{"formula": "clean W(110) surface", "case": "reaction [S]* + Ru(tmm)(CO)3 → [S]Ru(tmm)(CO)2* + CO (Ru(tmm)(CO)3 = tricarbonyl(trimethylenemethane)ruthenium) at a full inhibitor layer of butanethiol (bound by BuSH → C4H9* + S* + ½ H2; 2.7 per nm²), in-plane cell area 1.48 nm², pressure of the gas 10 Pa", "xc": "transition-state theory on optB88-vdW//r²SCAN+rVV10", "remark": "not checked against measurements; from a constrained structure, not a true saddle; with estimated vibrations", "log10 of the first-order rate constant for reaction of the adsorbed species, in s⁻¹, at 250 °C": 2.2}